r²SCAN predicts that Na3In3RuO8 in No. 166 has a ⟨q_Bader⟩(Na) of 0.88 e, a ⟨q_Bader⟩(In) of 1.89 e, a ⟨q_Bader⟩(Ru) of 1.81 e and a ⟨q_Bader⟩(O) of -1.26 e. HSE gives C9H12ClN3O4 in No. 2 a theoretical min. direct gap of 3.39 eV and a theoretical fundamental gap including spin–orbit effects of 3.24 eV. r²SCAN gives CaCu6Sn6 in Immm a plasma frequency of 4.89 eV, an rms band velocity at the Fermi level of 7.55 ×10⁵ m/s, an electrical resistivity times electron MFP of 16.5 ×10⁻¹⁶ Ω m², a lowest plasma frequency ωp of 3.89 eV, a plasma frequency along the direction where it is highest of 5.42 eV and a product of resistivity and electron mean free path along the most favourable axis of 13.6 ×10⁻¹⁶ Ω m². r2SCAN+rVV10 predicts that Ba2GaSbO in P21/m has a mean Bader basin volume V_Bader of Ba of 29.3 Å3, a mean Bader basin volume V_Bader of Ga of 26.4 Å3, a mean Bader basin volume V_Bader of Sb of 46.8 Å3 and a mean Bader basin volume V_Bader of O of 17.4 Å3.